First-principles data

- triclinic Nb$_{3}$MoW$_{2}$Ru$_{3}$Ni$_{3}$ [P$\bar{1}$, No. 2]: DFT (r2SCAN) DOS within ~0.4 eV of E$_{F}$ 0.725 states/eV per atom, highest Gamma-point phonon wavenumber of the calculated cell 259.1 cm-1, E$_{mix}$ (ref. NbMoRuNi and NbWRuNi, both Pmmm) -1.090 meV per atom
- orthorhombic La$_{2}$Co$_{4}$SbAs$_{3}$ [Amm2, No. 38]: DFT (LDA) DOS within ~0.4 eV of E$_{F}$ 0.844 states/eV per atom, spin polarisation in the vicinity of the Fermi level -27.01 %, highest spin moment of any atom 0.756 μB
- tetragonal BaCuSn$_{3}$ [I4mm, No. 107]: hybrid DFT (HSE06) DOS within ~0.4 eV of E$_{F}$ 0.252 states/eV per atom
- Sc6CuAuIn4 [I4/mmm], +3% biaxial strain in the (001) plane, other dimensions held: r²SCAN+D3(BJ)-ATM DOS within ~0.4 eV of E$_{F}$ 0.727 states/eV per atom, elastic strain energy 18.62 meV per atom, average of the two in-plane principal stresses (tension taken as positive) 4.570 GPa
- tetragonal Ta$_{4}$GeSi$_{7}$ [P4mm, No. 99]: HSE12s+SOC DOS within ~0.4 eV of E$_{F}$ 0.229 states/eV per atom
- monoclinic Ta$_{5}$Pt [P2/m, No. 10]: DFT (PBEsol) DOS within ~0.4 eV of E$_{F}$ 0.824 states/eV per atom
- monoclinic Ta$_{4}$Te$_{5}$Se$_{3}$ [Cm, No. 8]: SOGGA DOS within ~0.4 eV of E$_{F}$ 0.539 states/eV per atom
- tetragonal YbCo$_{2}$Ge$_{2}$ [I4/mmm, No. 139]: rev-vdW-DF2 DOS within ~0.4 eV of E$_{F}$ 0.558 states/eV per atom
- Pd3Ag [R-3m]: hybrid DFT (HSE06) DOS within ~0.4 eV of E$_{F}$ 0.661 states/eV per atom
- cubic perovskite SrNbO$_{3}$: WC DOS within ~0.4 eV of E$_{F}$ 0.243 states/eV per atom
- Zr3Pd2PtZn3In3 [Imm2]: DFT (PBEsol) DOS within ~0.4 eV of E$_{F}$ 0.369 states/eV per atom, highest Gamma-point phonon wavenumber of the calculated cell 205.5 cm-1, E$_{mix}$ (ref. ZrPtZnIn and ZrPdZnIn, both F$\bar{4}$3m) -1.352 meV per atom
- La2Fe3MoC4 [C222]: DFT (r2SCAN) DOS within ~0.4 eV of E$_{F}$ 0.774 states/eV per atom, highest Gamma-point phonon wavenumber of the calculated cell 617.3 cm-1, E$_{mix}$ (ref. LaFe$_{2}$C$_{2}$ and LaMo$_{2}$C$_{2}$, both I4/mmm) 73.59 meV per atom
- monoclinic Ta$_{2}$NbRu$_{6}$Pt$_{3}$ [C2/m, No. 12], P = 8 GPa: DFT (LDA) DOS within ~0.4 eV of E$_{F}$ 0.720 states/eV per atom
- Sm6Zn2CuAl3 [Cmmm]: DFT (LDA) DOS within ~0.4 eV of E$_{F}$ 4.377 states/eV per atom, spin polarisation in the vicinity of the Fermi level 85.71 %, highest spin moment of any atom 5.627 μB
- rhombohedral AsSe [R$\bar{3}$m, No. 166]: hybrid DFT (HSE06) DOS within ~0.4 eV of E$_{F}$ 0.589 states/eV per atom
- tetragonal AuAl [P4/nmm, No. 129]: DFT (r2SCAN) DOS within ~0.4 eV of E$_{F}$ 0.263 states/eV per atom
- Ta3Nb3S4 [Amm2]: rVV10 (remark: doubtful) DOS within ~0.4 eV of E$_{F}$ 0.508 states/eV per atom
- CaNiC [P42/mmc]: v2-sregTM DOS within ~0.4 eV of E$_{F}$ 0.427 states/eV per atom
- MgSc2Hf [Cmmm]: HISS+SOC DOS within ~0.4 eV of E$_{F}$ 0.672 states/eV per atom
- Ti3SiN2 [P63/mmc], on the lattice of Ti3GeN2: DFT (r2SCAN) DOS within ~0.4 eV of E$_{F}$ 0.402 states/eV per atom
- Sc3Ti3Ru2Al4 [I4/mmm], +6.75% shear strain between [100] and [001]: DFT (PBEsol) DOS within ~0.4 eV of E$_{F}$ 0.761 states/eV per atom, elastic strain energy 19.39 meV per atom, shear component of the stress tensor 5.728 GPa
- Ca6Ni2PdIn3 [Cmmm]: DFT (PBEsol) DOS within ~0.4 eV of E$_{F}$ 0.608 states/eV per atom, G$_{H}$ 22.98 GPa, VRH-averaged elastic modulus E 59.22 GPa, highest Gamma-point phonon wavenumber of the calculated cell 211.8 cm-1, E$_{mix}$ (ref. Ca$_{2}$PdIn and Ca$_{2}$NiIn, both P4/mmm) 2.231 meV per atom, Poisson's ratio (Voigt–Reuss–Hill average) 0.288
- monoclinic Nb$_{6}$C$_{2}$ON$_{3}$ [Cm, No. 8]: DFT (PBEsol) DOS within ~0.4 eV of E$_{F}$ 0.156 states/eV per atom
- orthorhombic SrCu$_{2}$O$_{3}$ [Pmmn, No. 59], ε = -1.5% along [001], all other strain components zero: optB88-vdW DOS within ~0.4 eV of E$_{F}$ 0.296 states/eV per atom